Computed values

r2SCAN+rVV10//rev-vdW-DF2 gives the surface reaction H2O(ads) → OH(ads) + H(ads) on Ru(0001) precovered with 1.9 ethylcyclopentadienyl groups per nm² (surface cell area 1.59 nm²) (remark: the same calculation in rev-vdW-DF2 missed its lab check on clean surfaces' barriers; any barrier to entering the layer is left out) an energy of the transition state relative to the gas-phase reactant of 0.03 eV.
optB88-vdW//rev-vdW-DF2 predicts that the dissociation of adsorbed CO into C and O adatoms on Mo(110) at an initial O coverage of 10.7 nm⁻² (surface cell area 1.12 nm²) (remark: the same calculation in rev-vdW-DF2 missed its lab check on clean surfaces' barriers; the layer has a lower arrangement that the search missed; the layer rearranges into a higher form than its reference, and a lower one may exist; any barrier to entering the layer is left out) has an energy of the transition state relative to the gas-phase reactant of -0.37 eV.